Calculations on BaSr2Pd in Cmcm with MACE-MPA-0 (machine-learned potential) yield an atomic volume of 41.4 Å³ per atom.
Calculations on In2Se5 in Cc with rev-vdW-DF2 yield an atomic volume of 27.6 Å³ per atom.
With DFT (r2SCAN), we obtain for Nb5VCr2 in C2 an atomic volume of 15.8 Å³ per atom.
Calculations on Nb2SnPb3 in Fdd2 with PET-MAD-S 1.6 (machine-learned potential) yield an atomic volume of 23.8 Å³ per atom.
Calculations on Ti3Fe in Pm-3n with DFT (r2SCAN) yield an atomic volume of 14.7 Å³ per atom.
Calculations on La8AsP3Se4 in C2 with PET-OMAD-S (machine-learned potential) yield an atomic volume of 27.5 Å³ per atom.
With DFT (r2SCAN), we obtain for NbCo4Ag in F-43m (remark: doubtful) an atomic volume of 12.9 Å³ per atom.
With HISS, we obtain for Mg3RuPd2Ge3 in P-62m an atomic volume of 15.8 Å³ per atom.